Simulation summary

| crystal | space group | theory | remark | lattice constant a [Å] | lattice constant b [Å] | lattice constant c [Å] | density [g/cm³] | mean distance to the nearest neighbour [Å] | β of the conventional cell [°] |
|---|---|---|---|---|---|---|---|---|---|
| Cr3Rh7 | C2/m | DFT (PBEsol) | not the ground state | 13.51 | 3.734 | 5.274 | 11.19 | 2.596 | 102.1 |